First-principles data

When a SrGa$_{2}$Sb$_{2}$O$_{7}$(0001) slab (space group #155) (outermost layer a half-occupied layer of O, subsurface Sb, from the bulk band edges) is calculated with r2SCAN, the ionization energy is 6.66 eV.

When the (001) surface of CaCoP2O7 (space group P-1) (ending in O over O and CaP, from the bulk band edges) is calculated with r2SCAN+U, the ionization energy is 7.89 eV.

We ran r2SCAN on a trigonal K$_{2}$GeF$_{6}$(01$\bar{1}$1) slab (outermost layer 2 F, subsurface F, from the bulk band edges) and found that its ionization energy is 9.48 eV.

We ran r2SCAN on the (010) facet of orthorhombic Cu2 Ge1 S2 Se2 Zn1 (space group Fmm2) (terminated by ZnGeS2 over Cu2Se2, from the bulk band edges) and found that its ionization energy is 5.39 eV.

We ran r2SCAN on the (311) surface of YPtSb (space group F-43m) (ending in Y over Sb, from the bulk band edges) and found that its ionization energy is 2.74 eV.

We ran r2SCAN on a CaIrO3-type MgGeO$_{3}$(011) slab (outermost layer O, subsurface O and O, from the bulk band edges) and found that its ionization energy is 8.67 eV.

When the (131) surface of BaMnO2Se (space group Cmcm) (ending in MnO over O, from the bulk band edges) is calculated with HSE06, the ionization energy is 5.44 eV.

We ran r2SCAN on a Pr$_{3}$NS$_{3}$(001) slab (space group #62) (outermost layer S, subsurface S, Pr, Pr, Pr, NS, NS, Pr, Pr, Pr, S, S, S, S and 2 Pr, from the bulk band edges) (remark: 4f levels left out) and found that its ionization energy is 5.60 eV.

When a Sm$_{3}$InS$_{6}$(110) slab (space group #58) (outermost layer S, subsurface In (out of In$_{2}$S$_{2}$) and S, from the bulk band edges) is calculated with HSE06 (remark: 4f levels left out), the ionization energy is 6.30 eV.

We ran HSE06 on a Zn$_{2}$Sn$_{2}$Sb$_{3}$As(100) slab (space group #5) (outermost layer a half-occupied layer of Sb, subsurface ZnSn, from the bulk band edges) and found that its ionization energy is 4.81 eV.

We ran r2SCAN on a CaBi$_{2}$O$_{4}$(10$\bar{1}$) slab (space group #12) (outermost layer O, subsurface O and Bi, from the bulk band edges) and found that its ionization energy is 6.32 eV.

When the (110) surface of inverse spinel Zn2SnO4 (space group Imma) (ending in half a plane of Zn over ZnSnO4, from the bulk band edges) is calculated with HSE06, the ionization energy is 6.97 eV. In the lab, Zn2SnO4 (Fd-3m) shows an ionisation energy of 7.94 eV.